Crystal & Theory & Computed energy gap of ZrNI [eV] & Computed energy gap of BN [eV] \\
\hline
BN/ZrNI bilayer & HSE06 with r²SCAN's spin-orbit shift & 1.17 & 5.65 \\